Simulation summary

## W3Mn2B4 (space group Imm2)
r²SCAN results
shear modulus: 188 GPa
elastic modulus: 452 GPa